compound & case & method & remark & initial-state contribution to the O 1s binding energy shift from the average over O atoms in the defect-free film [eV] & initial-state contribution to the O 1s binding energy shift, referenced to the same atom with no defect present [eV] \\
\hline
low-density non-crystalline InGaZnO4 (mass density 5.24 g/cm³) & O atom (bonded to 1 In and 3 Zn; 3.96 Å from the defect) at interstitial H (charge -1; as a hydroxyl; nearest metals Ga at 2.5 Å, Zn at 2.5 Å, In at 2.7 Å, Zn at 3.0 Å and In at 3.1 Å) & DFT-r2SCAN & not checked against measurements; a learned potential made the glass; it may ionize in a larger cell; metals trap two of the electrons, and in HSE06 such forms are almost never as stable as charge +1; includes a lasting rearrangement of the glass; without the cell's charged background, about 0.2 eV higher per unit of positive charge; with the core hole its sign may differ & -0.14 & -0.06 \\